We ran LAK on r2SCAN geometries on a Ga atom (bonded to 5 O; 3.84 Å from the defect) at an O vacancy holding two H (charge 0; as two H on metals; the missing O was bonded to 2 Ga and 1 Zn; nearest metals Zn at 1.8 Å, Ga at 2.0 Å, Ga at 2.2 Å, In at 3.6 Å and Zn at 3.7 Å) in non-crystalline InGaZnO4 formed by cooling at 270 kelvin per picosecond (remark: such values missed their lab check; a learned potential made the glass; includes a lasting rearrangement of the glass) and found that its quadrupole coupling C_Q of ⁷¹Ga is -26.5 MHz.